According to r²SCAN, LaAgSn (space group P-6m2) has a N(EF) including spin-orbit coupling of 0.60 per eV per atom.
According to r²SCAN, Ca3Au2In4 (space group C2/m) has a N(EF) including spin-orbit coupling of 0.41 per eV per atom.
According to r²SCAN, Hf4Sc4Zr (space group C2/m, No. 12) has a N(EF) including spin-orbit coupling of 0.98 per eV per atom and an atomization energy per atom with SOC of 5.04 eV/atom.
At the r²SCAN level, BPt (space group P-3m1, No. 164) shows a N(EF) including spin-orbit coupling of 0.08 per eV per atom and an atomization energy per atom with SOC of 5.86 eV/atom.